Computed values

crystal, symmetry, method, remark, energy relative to the fcc structure [meV/atom]
Ag (metallic silver), Cmcm, PBE+rVV10L, doubtful: it includes the strain energy of another functional's geometry, 106.9